Calculated properties

Compound & Symmetry & System & Functional & Remark & Result \\
\hline
CaMnSe$_{3}$ & I4/m & (110) in-plane biaxial strain of +1.5% & DFT-PBEsol & not the ground state & theoretical band gap 0.00 eV \\
Ta$_{2}$NbWO$_{8}$ & P2/m & - & PW91 & - & volume 11.8 Å³ per atom \\